In the lab, MnS (P63mc) shows an ordered moment of 5 μB (wurtzite, for Mn). DFT (r2SCAN) predicts that hexagonal MnS (P63mc) (remark: not the ground state) has a largest on-site spin moment of 4.476 μ_B.
DFT (r2SCAN) gives monoclinic LaY2Co4Pb2 (C2/m) a ΔEf of -0.18 eV per atom.
PBEsol+U gives rhombohedral Mg2MoInO6 (R3) (+2% biaxial strain in the (0001) plane) a largest on-site spin moment of 1.060 μ_B.
DFT (PBEsol) predicts that lithium niobate-type ZnGeO3 has a volume per atom of 9.6 Å^3/atom.
DFT (r2SCAN) predicts that tetragonal PdRuSi2 (P4mm) (on the lattice of NiPdSi2) has an optical reflectance for 589 nm light of 48.90 %, a real part of the complex refractive index at 589 nm of 4.291, a k at 589 nm of 2.365, a real part of the complex refractive index at 193 nm of 2.459 and a k at 193 nm of 2.278.
LDA+U predicts that tetragonal Ce2MnIr4As3 (P-4m2) (remark: not the ground state) has a density of electronic states g(E) within roughly 0.2 eV on either side of the Fermi level of 1.099 states/eV per atom, a spin polarization P close to the Fermi level of 24.55 % and a largest on-site spin moment of 2.356 μ_B.
r2SCAN+SOC predicts that Cs2CrBr6 (Fm-3m) (+3% uniaxial strain along [110]) has a total magnetic moment per atom of 0.28 μ_B/atom.
SCAN predicts that MgTa2S4 (Imm2) (remark: doubtful: it includes the strain energy of another functional's geometry) has a ΔEf of -1.33 eV per atom.
SevenNet-l3i5 (machine-learned potential) gives HfZrTi2Fe2Ru2 (P-4m2) a lowest zone-centre optic mode frequency (negative when imaginary) of 85.56 cm^-1.
DFT (PBEsol) gives Cu8Ge (I4/mmm) (at 20 GPa) a volume per atom of 10.7 Å^3/atom.
rev-vdW-DF2 gives monoclinic ordered In0.75Ga0.25S (Cm) (-1% biaxial strain in the (100) plane) a volume per atom of 25.1 Å^3/atom.
DFT (PBEsol) gives monoclinic BaRuO3 (P21/m) (on the lattice of SrRuO3) a θD from the mean sound velocity of 444.6 K.
DFT (r2SCAN) gives orthorhombic Si2CN4 (Aea2) (-4.5% biaxial strain in the (010) plane, other dimensions held) a CBM effective mass of 0.72 m_0.
SOGGA predicts that orthorhombic Y2FeC (Immm) (+1% biaxial strain in the (001) plane, other dimensions held) has a total magnetic moment per atom of 0.21 μ_B/atom.
hybrid DFT (HSE06) predicts that monoclinic Bi3SbS3 (P21/m) has a theoretical band-gap energy of 1.08 eV.
r2SCAN+rVV10 predicts that Pt4BSi (C2/m) has a density of electronic states g(E) within roughly 0.2 eV on either side of the Fermi level of 0.138 states/eV per atom.
CHGNet 0.3.0 (machine-learned potential) gives hexagonal HfPdSb (P-62m) (-0.5% biaxial strain in the (0001) plane) an energy difference ΔE with respect to the unstrained lattice of 0.231 meV atom⁻¹ and a direction-averaged in-plane stress σip (positive for tension) of -0.440 GPa.
PBEsol+DMFT gives orthorhombic MnFe3PdNi5 (Pmm2) a largest paramagnetic-state d-shell local moment at long times of 3.095 μ_B and a largest instantaneous d-electron local moment of 3.368 μ_B.
DFT (PBEsol) predicts that hexagonal YRu3AlSn (P63/mmc) has a density of electronic states g(E) within roughly 0.4 eV on either side of the Fermi level of 1.137 states/eV per atom.
GW (G0W0 from r2SCAN) predicts that Mg2Zn3SeSTe3 (C2221) has a theoretical band-gap energy of 2.97 eV.
MS2 gives cubic Ti6ZnGa (Pm-3) a theoretical band-gap energy of 0.00 eV.
DFT (r2SCAN) gives UCuC2 (P4/nmm) a density of electronic states g(E) within roughly 0.2 eV on either side of the Fermi level of 0.559 states/eV per atom, a spin polarization P close to the Fermi level of 48.72 % and a largest on-site spin moment of 1.010 μ_B.
WC gives hexagonal Ti3Rh2In3 (P-62m) a density of electronic states g(E) within roughly 0.2 eV on either side of the Fermi level of 0.609 states/eV per atom.
r2SCAN+rVV10 gives trigonal HfTa2S2Se4 (P3m1) (+4.5% biaxial strain in the (0001) plane) a theoretical band-gap energy of 0.00 eV.
hybrid DFT (HSE06) gives tetragonal ordered In0.5Al0.5P0.5Sb0.5 (P-4m2) a theoretical Eg^dir of 0.951 eV.
rev-vdW-DF2 predicts that Nb3Te2 (I4/mmm) (-0.75% uniaxial strain along [110]) has a volume per atom of 22.3 Å^3/atom.
LAK gives LiNi5 (P-62m) a theoretical band-gap energy of 0.00 eV.
BLYP gives orthorhombic ordered Hf0.25Ti0.75O2 (Immm) (+1.6% uniaxial strain along [100]) a directionally averaged hole effective mass (harmonic mean) of 2.177 m_0.
DFT (PBEsol) gives monoclinic ordered Sn0.375Ge0.625Se (Cm) a ΔEf of -0.32 eV per atom.
DFT (r2SCAN) predicts that rhombohedral BaGa2PbO6 (R-3) has a ΔEf of -1.99 eV per atom.
DFT (PBEsol) predicts that W4GeC2As (P-6m2) has a volume per atom of 13.2 Å^3/atom.
PET-MAD-S 1.6 (machine-learned potential) gives rhombohedral Mg2ZrAu2Ga2 (R-3m) a lowest zone-centre optic mode frequency (negative when imaginary) of 72.76 cm^-1.